Calculated properties

[MS-PBEl] Sb2Te5 (C2/m, monoclinic), nanosheet, layer count 2: ionization energy = 4.95 eV
[PBEsol] (010)-oriented SrAuBiSe3 surface (P2_1/m, monoclinic), slab thickness = 12.2 Å: ionization energy = 5.29 eV
[PBEsol] (100)-oriented MgCd2S2Se surface (Imm2, orthorhombic), slab thickness = 10.4 Å: ionization energy = 6.05 eV
[vdW-DF3-opt1] (11-20)-oriented CsSnBi surface (P6_3mc, hexagonal), slab thickness = 9.2 Å: ionization energy = 3.45 eV